Calculated properties

Experimentally, AuGa2 (Fm-3m) has a Debye temperature of 192 K (CaF2 type, calorimetric, from 1.4-4.2 K heat capacity, low-temperature calorimetry).
Task: estimate the GGA-PBEsol result for fluorite-type AuGa₂.
Answer: elastic Debye temperature θD 175.1 K

Q: What does GGA-PBEsol give for Cu3Au-type MnNi₃?
A: The elastic Debye temperature θD is 525.5 K.

Task: estimate the PET-OMAD-S (machine-learned potential) result for ordered HgS₀.₅Se₀.₅ (Cm).
Answer: elastic Debye temperature θD 144.1 K

Q: What does PET-OMat-S (machine-learned potential) give for In₂GaP₂Sb (Imm2)?
A: The elastic Debye temperature θD is 275.5 K.